Calculated properties

## Co<sub>3</sub>RuSi<sub>8</sub> [Cmmm]
PBE+rVV10L results
remark: doubtful: it includes the strain energy of another functional's geometry
heat of formation: -0.42 eV per atom

## zinc blende CdTe, +0.75% isotropic strain within the (001) plane
PBEsol+D3 results
lowest optical-branch frequency at the BZ center (negative for an imaginary mode): 147.3 1/cm

## B<sub>2</sub>Ga<sub>3</sub>P<sub>3</sub>Sb<sub>2</sub> [R3m]
PET-OMAD-S (machine-learned potential) results
mean atomic volume: 19.2 Å3/atom

## CeCoFeGe<sub>2</sub> [I-4m2], +2% isotropic strain within the (001) plane
PBEsol results
remark: doubtful
density of states within about 0.2 eV of the Fermi energy: 1.222 states/eV per atom